{"compound": "ordered AgAl₀.₅In₀.₅Se₀.₅S₁.₅", "space_group": "P1", "method": "DFT-LDA", "remark": "doubtful: it includes the strain energy of another functional's geometry", "ΔH_mix relative to Ag₂In₂SeS₃ (C2) and Ag₂Al₂SeS₃ (C2) [meV/atom]": 1.747}